First-principles data

1. TiTa5Ge3 (#146), (0001) in-plane biaxial strain of -0.8%: r2SCAN computed E_gap 0.00 eV
2. Ag3TiF7 (Cm): TM computed E_gap 1.22 eV
3. Zn2In2GaGe (P-1), P-1 order with 33% unlike pairs: SOGGA computed E_gap 0.00 eV
4. TiSn3Se8, 2D sheet, +0.75% in-plane uniaxial strain perpendicular to the shortest lattice vector: PBEsol computed E_gap 0.00 eV